Simulation summary

* γ-InSe:Br (R3m) with 6.25% of Se replaced by Br (1.1 × 10^21 cm^-3), bulk layered crystal, periodic array of neutral dopants, site bound to 3 In within the top half of its layer (z axis), at the pristine r2SCAN+rVV10 lattice, dopant on a 3m site, spin-orbit coupling not included: TASK on r²SCAN+rVV10 geometries (remark: not checked against measurements; another form is close in energy, and other methods may prefer it; its carriers are neither clearly free nor bound) shift of the valence band edge on doping (aligned at the host's cores) -0.107 eV, spectral weight kept by the valence band edge 96 %, share of the valence band edge on Br 1.7 %, spin splitting of the valence band edge (minority minus majority) 0.030 eV, shift of the conduction band edge on doping (aligned at the host's cores) -0.040 eV, spectral weight kept by the conduction band edge 79 %
* MoO2Br2* dissociation to MoOBr2* + O* on Al/Mo(321) with 5.4 Al atoms/nm², slab cell with a surface area of 1.11 nm²: r²SCAN+rVV10//rev-vdW-DF2 (remark: the same calculation in rev-vdW-DF2 missed its lab check on clean surfaces' barriers; it may split as it lands) activation barrier from the adsorbed reactant 0.43 eV
* SiC [F-43m], substitutional Ti on the Si site at the Si-core 90° Shockley partial, Burgers vector 1/6⟨112⟩, line along ⟨110⟩, glide plane (111), core structure: glide set, with the double-period reconstruction, one defect per 12.3 Å of line: DFT (r2SCAN) (remark: not checked against measurements) transition level above the bulk valence band (+2/+1, at the core) 0.71 eV, transition level above the bulk valence band (+1/0, at the core) 0.75 eV
* amorphous In-Ga-Zn oxide (In:Ga:Zn = 2:1:3), O atom (neighbours Zn at 1.95 Å (which has 4 O), Zn at 1.96 Å (4 O), Zn at 1.96 Å (4 O), In at 2.39 Å (6 O)), defect-free, quenched sample 3, 1 eV broadening, energy scale calibrated to ZnO's measured peak: LAK with a full core hole on r²SCAN geometries (remark: such values missed their lab check; a learned potential made the glass) onset of the O K-edge absorption (where the cross-section reaches 0.25 Mb) 531.64 eV, centroid of the O K-edge absorption (over 528 to 548 eV) 538.44 eV, peak energy of the O K-edge absorption (1st of 4 peaks) 533.4 eV, peak energy of the O K-edge absorption (2nd of 4 peaks) 534.8 eV, peak energy of the O K-edge absorption (3rd of 4 peaks) 537.7 eV, peak energy of the O K-edge absorption (4th of 4 peaks) 545.9 eV
* clean β-Ga2O3(010) slab, ordered monolayer of the amine C12H27N (R-NH2 → RNH2*, R = dodecyl): rev-vdW-DF2 (remark: not checked against measurements; the uncoated surface has a lower, rebuilt form; a small difference, which magnifies errors; at one density or more, includes a rearrangement of the surface) reaction energy per added molecule (on going from 1.46 to 2.91 per nm², negative if favourable) -2.3 eV, reaction energy per added molecule (on going from 2.91 to 4.37 per nm², negative if favourable) -2.3 eV
* Al(CH3)I(ads) → Al(CH3)(ads) + I(ads) on Al-terminated D023-ZrAl3(110): harmonic transition-state theory on optB88-vdW//rev-vdW-DF2 (remark: the same calculation in rev-vdW-DF2 missed its lab check on barriers; no saddle was found on the path) log10 of the backward rate constant in s⁻¹ (300 °C, per site at unit coverages) 11.3
* amorphous-phase ZrF4, reaction Zr(acac)3* + F* + Sn(acac)2(g) → Zr(acac)4* + SnF(acac)(g) at a top Zr atom (originally bonded to 6 F), 1.39 nm² slab cell: rev-vdW-DF2//r²SCAN+rVV10 (remark: not checked against measurements; a state may be metastable; crowded by its periodic images; one site of one small amorphous model) reaction energy of the ligand's uptake 0.60 eV
* solid Os(C5Me5)(C10H11) (C10H11 has SMILES [CH2-]C(C)=Cc1ccccc1), molecular crystal, space group P21/c, 4 formula units per primitive cell, hypothetical packing copied from the Ru analogue: r²SCAN-D4//rev-vdW-DF2 (remark: the same calculation in rev-vdW-DF2 missed its lab check on differences between like compounds) static sublimation energy (no vibrations) 108.0 kJ/mol, sublimation enthalpy at 298 K (estimated as the static energy minus 2RT) 103.0 kJ/mol, D4 dispersion part of the static sublimation energy 76.7 kJ/mol
* alpha-Al2O3 [R-3c], Ir interstitial (Ir_i), charge -2, spin 1/2, about C1 symmetry, nucleus: O with 4 Al at 1.88 to 2.02 Å, 2.51 Å from the atom with the most spin: r²SCAN on HSE06 geometries (remark: a lower, rearranged state exists) quadrupole coupling eQVzz/h of ¹⁷O 1.70 MHz, net spin on the atom (in its Voronoi cell) 0.112 electrons
* gaseous AlCl2(OiPr), name: dichloro(isopropoxo)aluminium: G0W0@ωB97X-D3(BJ)//ωB97X-D3(BJ) (remark: not checked against measurements) binding energy of occupied level 2 (counted from the highest, with levels of like energy grouped) 11.1 eV, binding energy of occupied level 3 (counted from the highest, with levels of like energy grouped) 12.1 eV, binding energy of occupied level 4 (counted from the highest, with levels of like energy grouped) 12.2 eV, binding energy of occupied level 5 (counted from the highest, with levels of like energy grouped) 12.5 eV, binding energy of occupied level 6 (counted from the highest, with levels of like energy grouped) 12.7 eV, binding energy of occupied level 7 (counted from the highest, with levels of like energy grouped) 13.3 eV
* amorphous mixed oxide of indium, gallium and zinc in the atomic proportions 1:3:6, Zn atom (bonded to 4 O; 2.35 Å from the defect) at interstitial H (charge -1; as a hydroxyl; nearest metals Zn at 2.3 Å, Zn at 2.5 Å, Ga at 2.6 Å, Ga at 2.6 Å and Zn at 2.7 Å): LAK on r²SCAN geometries (remark: such values missed their lab check; a learned potential made the glass; it may ionize in a larger cell; metals trap two of the electrons, and in HSE06 such forms are almost never as stable as charge +1) quadrupole coupling C_Q of ⁶⁷Zn 27.2 MHz
* amorphous mixed oxide of indium, gallium and zinc in the atomic proportions 1:1:4, O atom (neighbours Ga at 1.83 Å (which has 4 O), Zn at 1.99 Å (4 O), In at 2.08 Å (3 O); 3.24 Å from the defect) at an O vacancy holding one H (charge 0; as H on metal; the missing O was bonded to 1 Ga and 2 Zn; nearest metals Ga at 1.9 Å, Zn at 2.0 Å, Zn at 2.3 Å, In at 2.8 Å and Zn at 3.5 Å): LAK on r²SCAN geometries (remark: not checked against measurements; a learned potential made the glass; it may ionize in a larger cell; this form is never the stable one in HSE06) isotropic ¹⁷O hyperfine coupling -71.1 MHz, principal ¹⁷O hyperfine value (smallest in size) -59.3 MHz, principal ¹⁷O hyperfine value (middle in size) -59.7 MHz, principal ¹⁷O hyperfine value (largest in size) -94.3 MHz
* In-Ga-O in the amorphous phase (In:Ga at. ratio 2:1), Ga atom (bonded to 5 O; to 4 O without the defect; 2.42 Å from the defect) at interstitial H (charge -1; as a hydroxyl; nearest metals In at 2.4 Å, Ga at 2.4 Å, In at 2.6 Å, In at 2.6 Å and In at 3.1 Å): DFT (r2SCAN) (remark: not checked against measurements; a learned potential made the glass; metals trap two of the electrons, and in HSE06 such forms are almost never as stable as charge +1; includes a lasting rearrangement of the glass; without the cell's charged background, about 0.2 eV higher per unit of positive charge; with the core hole its sign may differ) initial-state Ga 1s binding-energy shift (relative to its element's mean in the defect-free film) 0.23 eV, initial-state Ga 1s binding-energy shift (relative to the same atom without the defect) 0.01 eV
* HfZrO4 [Pc], Mg on Hf's site next to Ta on Hf's site, polar orthorhombic phase, Hf and Zr in alternate (001) planes, charge 0, spin 1/2, about C1 symmetry, nucleus: Hf with 7 O at 2.02 to 2.27 Å, 2.27 Å from the atom with the most spin: hybrid DFT (HSE06) net spin on the atom (in its Voronoi cell) -0.011 electrons, net p spin on the atom (in its PAW sphere) -0.001 electrons, net d spin on the atom (in its PAW sphere) -0.011 electrons
* bilayer of GaSe-type Ga2SSe (S-Ga-Ga-Se from the bottom) on GaSe-type Ga2SSe (Se-Ga-Ga-S from the bottom) in AbbA AbbA stacking, stacking order: bottom → top, anions: uppercase: rev-vdW-DF2 (remark: not checked against measurements; sensitive to the choice of valence shells) energy relative to AbbA BccB stacking 69.57 meV per unit cell, interlayer spacing between the facing atomic planes 3.755 Å
* α-cristobalite SiO2(101) with 4.9 single silanols per nm², reaction O-Hf(NEt2)3* + H → O-Hf(NEt2)2* + HNEt2 (ligand's removal by a hydrogen atom; following O-H* + Hf(NEt2)4 → O-Hf(NEt2)3* + HNEt2; the grafted Hf is bonded to one O and one OH of the surface), 1.63 nm² cell: transition-state theory on rev-vdW-DF2//r²SCAN+rVV10 (remark: not checked against measurements; a lower path may exist) log10 of the rate of crossing the barrier in s⁻¹ (from the gas at 1 Torr, per free site, 100 °C) 1.4, log10 of the rate of crossing the barrier in s⁻¹ (from the gas at 1 Torr, per free site, 200 °C) 2.3, log10 of the rate of crossing the barrier in s⁻¹ (from the gas at 1 Torr, per free site, 300 °C) 2.8, log10 of the rate of crossing the barrier in s⁻¹ (from the gas at 1 Torr, per free site, 400 °C) 3.1, log10 of the rate constant of crossing the barrier in s⁻¹ (from the start of the path, 100 °C) 6.0
* hydroxyl-terminated bixbyite In2O3(111) with 3.4 bridging OH groups per square nanometer, N atom (in C6H18N3Sn; bonded to 2 C and Sn) of the adsorbed product of the step O-H* + Sn(NMe2)4 → O-Sn(NMe2)3* + HNMe2, θ = 0.56 nm⁻²: PBEsol ΔSCF on r²SCAN+rVV10 geometries (remark: its lab check passed, but had no case like this; the product may have lower forms) core-level N 1s binding energy (from the vacuum level of the adsorbate-free surface, calibrated to one measured line) 403.05 eV
* the reaction Co(tmeda)Cl2* → Co(tmeda)Cl* + Cl* on Co/Si-terminated CoSi(100) precovered with 2.6 N(CH3)2 per nm², 1.56 nm² cell, tmeda: tetramethylethylenediamine: r²SCAN+rVV10//rev-vdW-DF2 (remark: the same calculation in rev-vdW-DF2 missed its lab check on clean surfaces' barriers; the energy of spin polarization is rev-vdW-DF2's; no saddle was found on the path; the slab's lower magnetic state isn't used) energy of the proposed path's top less that on the clean surface, both relative to the gas 1.66 eV
* bare monoclinic ZrO2(-111), O atom (bonded to Mo) of intact adsorbed MoOCl4, coverage 0.75 per nm²: r²SCAN on r²SCAN+rVV10 geometries (remark: partly dissociated, with a bond stretched by over 18%) Bader charge of O (ground state) -0.69 e, Bader charge of O (with the core hole, counting its charge) -0.50 e, adsorbate's gain of Bader electrons with the core hole (which overstates the charge transfer) 0.30
* a shorted capacitor of tetragonal (P42/nmc) Hf0.5Zr0.5O2 (100) between Pt(110) electrodes, 8 cation planes thick, ordered alloy, clamped to the polar phase's lattice, pseudocubic indices, fourfold axis in the plane along the polar phase's long axis, fcc Pt strained to fit the film, abrupt single-domain model: LDA on r²SCAN+rVV10 geometries (remark: not checked against measurements; the electrode is strained by up to 5.7%; an electrode reconstructed) out-of-plane electric field in the film (magnitude) 0.2 MV/cm
* CoFe intermetallic [Pm-3m], stretched along [111], otherwise unconstrained: DFT (PBEsol) (remark: not checked against measurements; in PBEsol an instability sets in before the peak) engineering tensile strain at the peak stress 27.5 %
* a shorted capacitor of polar (Pca21) Hf0.5Zr0.5O2 (001) between RuAl(110) electrodes, 8 cation planes thick, ordered alloy, CsCl-type RuAl strained to fit the film, abrupt single-domain model, polarization counted from cubic fluorite, with 1/2 H added for each outermost cation at its top interface: PBEsol on r²SCAN+rVV10 geometries (remark: not checked against measurements) difference between the polarities in the two interfaces' mean electron barrier (polarized up minus down) 0.14 eV, energy difference between the polarities (polarized up minus down) 0.02 J/m²
* NH2/NH-terminated β-Si3N4(0001) (6.0 NH2/nm², 6.0 NH/nm²), etch step (*N)2(*NH)Si(OCH3) + HCl(g) → (*N)2SiCl(OCH3)···*NH2 (HCl adding across the Si-N back bond (to *NH)), A_cell = 1.50 nm²: RPBE//r²SCAN+rVV10 (remark: not checked against measurements; a proton is already shared or passed in the adsorbed state) adsorption energy before reaction (negative if bound) -0.56 eV
* Ni2Al3 [P-3m1], Mo migration by the vacancy mechanism, on Al's site, paired with a vacancy of Al: PBEsol on r²SCAN geometries (remark: not checked against measurements; a lower resting form in this method isn't counted) solute-vacancy binding energy (positive if they attract) 0.17 eV